First-principles data

Formula, Case, Theory, Remark, IR intensity per cell with the field normal to the surface [km/mol]
a-SiO2 (4.1 OH/nm²), "band of the bend of OH bonded to Si (mixed with the motion of the slab's own bonds; the 3rd highest in wavenumber of 3 such; one mode per cell) at the reacting site before the step O-H* + SiMe2(NMe2)2 → O-SiMe(NMe2)2* + CH4, in-plane cell area of 1.5 nm²", r²SCAN+rVV10, "not checked against measurements; one small patch, and a learned potential made the glass; less sure, as it couples to atoms that were held", 14